Simulation summary

Calculations on BaSrHfNbO6 in F-43m with r2SCAN yield a crystal density of 7.124 g/cm^3, an average nearest-neighbor distance ⟨d_NN⟩ of 2.208 Å, a cell length a of 8.204 Å and an avg. NN distance at the Nb site (6 neighbors) of 2.030 Å.

With PBE, we obtain for CaLaTa2O6 in Fm-3m a crystal density of 7.974 g/cm^3, an average nearest-neighbor distance ⟨d_NN⟩ of 2.192 Å, a cell length a of 8.095 Å and an avg. NN distance at the Ta site (6 neighbors) of 2.024 Å.

With PBEsol, we obtain for ZrTiSe4 in P-4m2 a crystal density of 5.727 g/cm^3, an average nearest-neighbor distance ⟨d_NN⟩ of 2.615 Å, a cell length a of 4.501 Å, a c lattice constant of 6.510 Å and an avg. NN distance at the Se site (2 neighbors) of 2.615 Å.

With PBE, we obtain for HfVMoSi6 in P2 a crystal density of 6.417 g/cm^3, an average nearest-neighbor distance ⟨d_NN⟩ of 2.533 Å, a cell length a of 4.727 Å, a lattice parameter b of 6.523 Å, a c lattice constant of 4.751 Å and an interaxial angle β in the conventional cell of 119.2 °.